DFT (PBEsol) gives the copper tin sulfide Cu5Sn2S7 (space group C2) (r²SCAN geometry, b < c < a setting) a resistivity-mean free path product ρλ in the constant-λ approximation (from the orientationally averaged conductivity) of 35.9 ×10⁻¹⁶ Ω m².
RPBE gives the Ca-Cu compound CaCu5 (space group P6/mmm) (remark: not checked against measurements) a ρ₀λ product along a (constant mean free path approximation) of 13.2 ×10⁻¹⁶ Ω m², a ρ₀λ product along c (constant mean free path approximation) of 7.02 ×10⁻¹⁶ Ω m² and a direction-averaged ρ₀λ product (constant mean free path approximation) of 10.2 ×10⁻¹⁶ Ω m².
TASK predicts that the Li-Pd-Sn compound LiPd2Sn (space group Fm-3m) (remark: not checked against measurements; the lattice has imaginary phonons at 295 K in one or more functionals) has a ρλ at constant λ of 8.27 ×10⁻¹⁶ Ω m².
HSE06 hybrid DFT gives Au2Be (space group I4/mmm) (r2SCAN structure) a ρ₀λ product along a (constant mean free path approximation) of 8.60 ×10⁻¹⁶ Ω m², a ρ₀λ product along c (constant mean free path approximation) of 8.66 ×10⁻¹⁶ Ω m² and a resistivity-mean free path product ρλ in the constant-λ approximation (from the orientationally averaged conductivity) of 8.62 ×10⁻¹⁶ Ω m².